Crystal; Case; Method; Remark; Quadrupolar coupling C_Q(²H) [MHz]; η (EFG)
amorphous InGaZnO4 of low density (4.75 g/cm³); "H atom (neighbours Ga at 1.57 Å (which has 3 O); nearest O at 2.75 and 2.95 Å) at an O vacancy holding two H (charge +2; as one H on metal and a hydroxyl; the missing O was bonded to 1 Ga and 2 Zn; nearest metals Ga at 1.8 Å, Zn at 2.5 Å, Zn at 2.8 Å, In at 3.1 Å and Ga at 3.7 Å)"; HSE06 on r2SCAN geometries; "such values missed their lab check, which had only other elements; a learned potential made the glass"; 0.073; 0.02
a-In–Ga–Zn–O with cation ratio In:Ga:Zn = 1:2:1; "H atom (neighbours Ga at 1.53 Å (which has 3 O); nearest O at 2.55 and 2.60 Å) at an O vacancy holding one H (charge -1; as H on metal; the missing O was bonded to 1 In, 2 Ga and 1 Zn; nearest metals Ga at 1.6 Å, In at 1.8 Å, Ga at 2.1 Å, Zn at 2.6 Å and Zn at 3.6 Å)"; DFT-r2SCAN; "such values missed their lab check, which had only other elements; a learned potential made the glass; metals trap two of the electrons, and in HSE06 such forms are almost never as stable as charge +1"; 0.082; 0.02
amorphous In-Ga oxide (In:Ga = 3:1); "H atom (of a hydroxyl; nearest O at 0.970 and 2.40 Å; its O has In at 2.08 Å (which has 5 O), In at 2.19 Å (6 O)) at interstitial H (charge +1; as a hydroxyl; nearest metals In at 2.6 Å, In at 2.6 Å, Ga at 2.8 Å, In at 2.8 Å and In at 3.2 Å)"; HSE06 on r2SCAN geometries; "such values missed their lab check, which had only other elements; a learned potential made the glass; includes a lasting rearrangement of the glass"; 0.289; 0.02
amorphous In-Ga-Zn oxide (In:Ga:Zn = 2:1:1); "H atom (neighbours Ga at 1.64 Å (which has 4 O), In at 2.34 Å (2 O); nearest O at 2.60 and 2.64 Å) at an O vacancy holding one H (charge -1; as H on metal; the missing O was bonded to 1 In, 1 Ga and 1 Zn; nearest metals In at 2.2 Å, In at 2.6 Å, Ga at 3.3 Å, Zn at 3.6 Å and Ga at 3.8 Å)"; DFT-r2SCAN; "such values missed their lab check, which had only other elements; a learned potential made the glass; it may ionize in a larger cell; metals trap two of the electrons, and in HSE06 such forms are almost never as stable as charge +1; includes a lasting rearrangement of the glass"; 0.059; 0.12
amorphous In-Ga-Zn oxide (In:Ga:Zn = 1:1:2); "H atom (neighbours In at 1.79 Å (which has 3 O), Zn at 1.91 Å (3 O); nearest O at 2.91 and 2.93 Å) at an O vacancy holding two H (charge 0; as two H on metals; the missing O was bonded to 1 In, 1 Ga and 2 Zn; nearest metals In at 1.9 Å, Zn at 2.4 Å, Zn at 2.4 Å, Ga at 2.7 Å and Zn at 3.4 Å)"; DFT-r2SCAN; "such values missed their lab check, which had only other elements; a learned potential made the glass; includes a lasting rearrangement of the glass"; 0.051; 0.40
amorphous In-Ga-Zn oxide (In:Ga:Zn = 1:3:2); "H atom (neighbours Ga at 1.56 Å (which has 3 O), Zn at 1.91 Å (3 O); nearest O at 2.53 and 2.68 Å) at an O vacancy holding one H (charge +1; as H on metal; the missing O was bonded to 1 In, 1 Ga and 2 Zn; nearest metals Ga at 1.7 Å, Zn at 2.1 Å, Zn at 2.3 Å, In at 2.8 Å and Ga at 3.5 Å)"; LAK on r2SCAN geometries; "such values missed their lab check, which had only other elements; a learned potential made the glass"; 0.090; 0.12
amorphous InGaO_x (In/Ga = 1/1); "H atom (neighbours In at 1.78 Å (which has 4 O); nearest O at 2.69 and 2.78 Å) at an O vacancy holding two H (charge 0; as two H on metals; the missing O was bonded to 2 In and 1 Ga; nearest metals Ga at 1.9 Å, In at 2.1 Å, In at 2.2 Å, Ga at 3.6 Å and In at 3.7 Å)"; DFT-r2SCAN; "such values missed their lab check, which had only other elements; a learned potential made the glass"; 0.050; 0.04
a-In–Ga–Zn–O with cation ratio In:Ga:Zn = 3:1:1; "H atom (neighbours Zn at 1.69 Å (which has 3 O), In at 1.93 Å (5 O); nearest O at 2.77 and 2.81 Å) at an O vacancy holding two H (charge 0; as two H on metals; the missing O was bonded to 2 In and 2 Zn; nearest metals Zn at 1.9 Å, In at 2.2 Å, Zn at 2.5 Å, In at 2.5 Å and Zn at 3.0 Å)"; DFT-r2SCAN; "such values missed their lab check, which had only other elements; a learned potential made the glass"; 0.062; 0.22